Crystal; Symmetry; Case; Method; Remark; Result
near-interface As vacancy at Al2O3 on As-terminated In0.5Ga0.5As(001); -; interface 1 (Al2O3 on the upper As-terminated (001) face of In0.5Ga0.5As), 3.8 Å into In0.5Ga0.5As, bonded to 2 Ga + 2 In; TASK; "one site in one model; the defect moves or rebonds away from this site; includes a wider rearrangement of the stack; not converged with the cell's size; the same calculation in HSE06 missed its lab check"; spacing of the (q/q−1) and (q+1/q) charge transition levels, U_eff = ε(q/q−1) − ε(q+1/q), at q = -2 -0.35 eV
a single Ag adatom at an A step (with a square microfacet) of Pd(111); -; -; r2SCAN+rVV10; "this method missed its lab check on metal adatoms; the slab's magnetism may be an artefact"; adatom adsorption energy at the lower step edge, referenced to the isolated atom (negative if bound) -3.452 eV
W2C; #162; dissolved Pt, element-rich limits at μi = μi(pure element) or where a vacancy formation energy reaches zero, other compounds neglected; DFT (r2SCAN); not checked against measurements; "activation energy for interstitial diffusion at equilibrium under W-rich conditions, referenced to the most stable site 4.82 eV; activation energy for interstitial diffusion at equilibrium under C-rich conditions, referenced to the most stable site 4.86 eV"
2D SiGeSeTe sheet with the SnS prototype structure, Si and Te on the upper face and Ge and Se on the lower face; -; paraelectric phase, on the ferroelectric lattice; DFT (PBEsol); "not checked against measurements; the gap closes, so it's sensitive to the k-mesh"; E_tot w.r.t. the polar form 32.70 meV per 4-atom cell